reaction Ru(dmpd)2* → Ru(dmpd)* + dmpd* on Ru(0001) precovered with 1.3 dmpd per nm², 1.59 nm² cell, dmpd: 2,4-dimethylpentadienyl | rev-vdW-DF2 (remark: the saddle is mainly another motion than the bond's breaking) | transition-state Ru–C bond length for the bond being broken 2.28 angstrom | abs(ν_imag) at the TS, rigid slab 142 cm-1 | q_Bader(ads) at the TS -0.44 e | ΔZPE‡ (forward) -0.13 eV